DFT results

- trigonal GaBNP (space group No. 156), at 6 GPa: rev-vdW-DF2 density of states within about 0.2 eV of the Fermi level 0.160 states/eV per atom, mean Fermi velocity 11.91 10⁵ m/s
- trigonal ordered Hf0.5Ti0.5N (space group No. 164), in the HfMoN2 lattice: WC density of states within about 0.2 eV of the Fermi level 0.532 states/eV per atom, mean Fermi velocity 4.240 10⁵ m/s
- monoclinic ordered Hf0.25Ti0.75Si (space group No. 6): MS2 density of states within about 0.2 eV of the Fermi level 0.269 states/eV per atom
- Ta3W2N5 (space group Amm2), on the lattice of Ta3Nb2N5: DFT (r2SCAN) density of states within about 0.2 eV of the Fermi level 0.361 states/eV per atom
- IrAsI, two-dimensional (2D) nanosheet: DFT (PBE) density of states within about 0.2 eV of the Fermi level 0.811 states/eV per atom
- orthorhombic CoFe2Mn (space group No. 65), (100) in-plane biaxial strain of +3%: DFT (PBEsol) density of states within about 0.2 eV of the Fermi level 1.145 states/eV per atom, mean Fermi velocity 2.547 10⁵ m/s, spin polarisation near the Fermi level 13.89 %, largest spin moment on one atom 2.413 μB, mean in-plane stress, positive in tension 8.466 GPa
- La2ScTiO6 (space group Pm), on the lattice of La2LuScO6: DFT (PBEsol) density of states within about 0.2 eV of the Fermi level 0.309 states/eV per atom, spin polarisation near the Fermi level 88.14 %, largest spin moment on one atom 0.663 μB
- trigonal Ga2Au2Se3Te (space group No. 156), in the In2Ga2Se3Te lattice: RPBE+D3 density of states within about 0.2 eV of the Fermi level 0.538 states/eV per atom
- tetragonal In2Ni (space group No. 139): PBE+SOC density of states within about 0.2 eV of the Fermi level 0.567 states/eV per atom
- tetragonal Al7SrCsGe (space group No. 99): DFT (PBEsol) (remark: doubtful) density of states within about 0.2 eV of the Fermi level 0.308 states/eV per atom
- trigonal Pt2ZrSe6 (space group No. 164), (0001) in-plane biaxial strain of -2.4%: rev-vdW-DF2 density of states within about 0.2 eV of the Fermi level 0.147 states/eV per atom, energy relative to the unstrained cell 13.31 meV/atom, mean in-plane stress, positive in tension -3.968 GPa
- delta-Al3Pd2: DFT (PBEsol) density of states within about 0.2 eV of the Fermi level 0.236 states/eV per atom
- orthorhombic CuNiIr (space group No. 42): DFT (LDA) density of states within about 0.2 eV of the Fermi level 1.376 states/eV per atom, mean Fermi velocity 2.680 10⁵ m/s, spin polarisation near the Fermi level -21.62 %, largest spin moment on one atom 0.470 μB
- HfZrN2 (space group P-6m2): DFT (PBEsol) density of states within about 0.2 eV of the Fermi level 0.747 states/eV per atom, mean Fermi velocity 3.088 10⁵ m/s
- orthorhombic PdPtGeSi (space group No. 26): LAK density of states within about 0.2 eV of the Fermi level 0.260 states/eV per atom
- AlSb (space group P63/mmc): DFT (PBE) density of states within about 0.2 eV of the Fermi level 0.366 states/eV per atom, mean Fermi velocity 8.469 10⁵ m/s
- cubic BiSe (space group No. 216): PBE+D4 density of states within about 0.2 eV of the Fermi level 0.694 states/eV per atom, mean Fermi velocity 6.555 10⁵ m/s
- TaNb2C3 (space group P-3m1), +3.6% uniaxial strain along [0001], other dimensions held: DFT (PBE) density of states within about 0.2 eV of the Fermi level 0.356 states/eV per atom, energy relative to the unstrained cell 23.29 meV/atom, uniaxial stress, positive in tension 18.00 GPa
- rhombohedral PbAlRh4Zr2 (space group No. 166): DFT (r2SCAN) density of states within about 0.2 eV of the Fermi level 0.570 states/eV per atom
- hexagonal ReSnSe4 (space group No. 187), sheared by +1.2% between the [11-20] and [1-100] axes: optB88-vdW density of states within about 0.2 eV of the Fermi level 0.565 states/eV per atom, energy relative to the unstrained cell 0.254 meV/atom, shear stress 0.281 GPa
- Ni (space group Fm-3m), started as Fmmm: DFT (LDA) density of states within about 0.2 eV of the Fermi level 1.585 states/eV per atom, mean Fermi velocity 3.007 10⁵ m/s, spin polarisation near the Fermi level -79.73 %, shear modulus (Hill average) 113.9 GPa, Young's modulus (Hill average) 298.0 GPa, elastic constant C11 353.4 GPa; vs lab value: shear modulus = 75.8 GPa (293 K), Young's modulus = 210 GPa (298 K), C11 = 244 GPa (single crystal, 298 K)
- cubic Sn3CdO4 (space group No. 221), in the CdNi3O4 lattice: DFT (PBE) density of states within about 0.2 eV of the Fermi level 0.149 states/eV per atom
- cubic ordered GaSb0.75As0.25 (space group No. 215), +2% uniaxial deformation along [001], cell otherwise fixed: DFT (LDA) density of states within about 0.2 eV of the Fermi level 0.025 states/eV per atom, energy relative to the unstrained cell 2.976 meV/atom, uniaxial stress, positive in tension 1.798 GPa
- monoclinic NiSbS3 (space group No. 12): DFT (LDA) density of states within about 0.2 eV of the Fermi level 0.486 states/eV per atom